Formula & Symmetry & Case & Functional & Remark & Result \\
\hline
Ba2LaRuO6 & No. 2 & Zr_Ru center, substitution level 1/4 & hybrid DFT (HSE06) & not the ground state & theoretical widest band gap in the vicinity of the Fermi level 0.794 eV; theoretical E$_{gap}$ (HOMO-LUMO) 0.336 eV; total spin magnetic moment of the cell 8 μB; maximum local spin moment 1.846 μB \\
SnGeSe$_4$ & C2/c, #15 & - & MACE-MPA-0+D3(BJ) (machine-learned potential) & - & lowest ω$_{opt}$(Γ) (< 0 if imaginary) 53.46 cm-1 \\
BaSrPtZn & R3m, #160 & neutral Sr$_\text{Pt}$, supercell size: 28 atoms, reference: pure elements & hybrid DFT (HSE06) & doubtful: it includes the strain energy of another functional's geometry & defect formation energy 4.4 eV \\
VCr$_2$Rh$_5$ & I4/mmm, #139 & - & DFT (r2SCAN) & doubtful: it includes the strain energy of another functional's geometry & formation energy from the elements -0.2 eV atom⁻¹ \\
Pd$_2$GeO$_6$ & C2/m, #12 & atomically thin sheet, 3-layer stack & HSE06+D3(BJ) & - & theoretical E$_g$ 3.0 eV \\
Zr2Ag3 & P4/nmm & (100) surface, 3.5 Å film & mBEEF & - & work function Φ 3.7 eV \\
VIr2Te3Se3 & Cm & - & SevenNet-0 (machine-learned potential) & - & V/N 23 A^3/atom \\
HfZr2Ru3 & P-3m1 & (10-10) surface, 7.9 Å film & WC & doubtful: it includes the strain energy of another functional's geometry & surface formation energy 2.7 J/m² \\
MoAl5 & R-3c & Ag substituting for Mo, 25% Ag & DFT (r2SCAN) & - & lattice constant a 4.925 Å; cell parameter along the c axis 26.53 Å; avg. dopant–NN distance (12 neighbors) 2.832 Å; relative change in volume per atom 2.171 % \\
SrAuZnSi$_2$ & I$\bar{4}$m2, #119 & neutral V$_\text{Au}$, cell size N$_{atoms}$ = 25 & hybrid DFT (HSE06) & - & density of states within about 0.4 eV of the Fermi energy 0.211 states/eV per atom \\
LaRu$_2$GeSi(100) slab & I4mm, #107 & 6.3-Å-thick slab & DFT (r2SCAN) & - & surface formation energy 2.0 J/m² \\
Ba$_4$TeSI$_2$ & Cmmm, #65 & - & PET-OMAD-S (machine-learned potential) & - & V/N 38 A^3/atom \\
Nb$_5$Mo$_4$Al(101) slab & P4/mmm, #123 & 9.5-Å-thick slab & DFT-PBEsol & - & density of states within about 0.2 eV of the Fermi energy 1.006 states/eV per atom \\
delafossite AgAlO$_2$ & R$\bar{3}$m, #166 & - & BEEF-vdW & - & E$_{onset}$ (α = 10 μm⁻¹) 3.151 eV; reflectivity at 589 nm 19.61 %; optical constant n at 589 nm 2.590; extinction coefficient κ (λ = 589 nm) 0.000; optical constant n at 193 nm 0.931; extinction coefficient κ (λ = 193 nm) 0.804 \\
HfO2 & Pbcn & (010) surface, 11.4 Å film & HSEsol+SOC & - & ionization potential 8.0 eV \\
SnSi$_3$ & P$\bar{4}$m2, #115 & neutral Sn$_\text{i}$, 32-atom simulation cell, Si-rich chemical potentials & DFT (LDA) & - & defect formation energy 3.1 eV \\